With r²SCAN+rVV10, we obtain for SO2 in Aea2 a rms displacement along one axis at 0 K (S) of 0.070 Å and a rms displacement along one axis at 0 K (O) of 0.090 Å.

Calculations on Ir-193 Mossbauer data on tetragonal Ir2TiZr in #123 with r²SCAN yield a quadrupole splitting (Ir) of -1.36 mm/s, a field gradient Vzz (Ir) of -8.80 ×10²¹ V/m² and a field gradient's asymmetry (Ir) of 0.00.

Calculations on triclinic Na4Sn4C6O12F6 in #2 with r²SCAN shifted to the HSE06 gap yield an onset of direct absorption at 10 per μm of 4.83 eV.

Calculations on the point defect N_i in rhombohedral Ca3N2 in #167 (at the defect's most favorable μ limit) with r²SCAN with HSE06 band edges yield a formation energy with Fermi level at valence band top (charge +1) of 0.16 eV.

With r²SCAN+U, we obtain for MgTaV2O6 in P1 a rms displacement at 298 K (V, a) of 0.062 Å, a rms displacement at 298 K (V, b) of 0.062 Å, a rms displacement at 298 K (V, c) of 0.062 Å, a rms displacement at 298 K (O, a) of 0.070 Å, a rms displacement at 298 K (O, b) of 0.070 Å and a rms displacement at 298 K (O, c) of 0.072 Å.

Calculations on Bi3AuO6 in P2/m with r²SCAN yield a field gradient Vzz (Au) of 18.6 ×10²¹ V/m², a field gradient's asymmetry (Au) of 0.30, a quadrupole coupling size (Au) of 246 MHz and a highest NQR line (Au) of 125 MHz.

Calculations on the 197Au Mössbauer spectrum of Rh2AuAl in P4/mmm with r²SCAN yield a quadrupole splitting (Au) of 0.12 mm/s, a field gradient Vzz (Au) of 1.09 ×10²¹ V/m² and a field gradient's asymmetry (Au) of 0.00.

With r²SCAN, we obtain for orthorhombic IrMg4Sr in #51 a quadrupole coupling size (Ir) of 179 MHz and a highest NQR line (Ir) of 91.6 MHz.